Computed values

Crystal & Symmetry & Method & Result \\
\hline
SrRuAl4 & No. 51 & DFT-r2SCAN & resistivity times mean free path along worst axis 52.1 ×10⁻¹⁶ Ω m² \\
Y6SnTe3S2 & C2/m & r2SCAN+rVV10 & plasma frequency 3.38 eV; rms Fermi velocity 5.23 ×10⁵ m/s; resistivity times mean free path 23.2 ×10⁻¹⁶ Ω m²; lowest plasma frequency 2.43 eV; highest plasma frequency 3.81 eV; resistivity times mean free path along best axis 18.6 ×10⁻¹⁶ Ω m² \\
Sc10Al3Sb3 & No. 189 & DFT-r2SCAN & field gradient Vzz (Al) 2.30 ×10²¹ V/m²; field gradient's asymmetry (Al) 0.35; quadrupole coupling size (Al) 8.17 MHz; highest NQR line (Al) 2.40 MHz; field gradient Vzz (Sb) 11.2 ×10²¹ V/m²; field gradient's asymmetry (Sb) 0.03 \\
In3Sb & No. 47 & r2SCAN+rVV10 & states at Fermi level with spin-orbit coupling 0.39 per eV per atom \\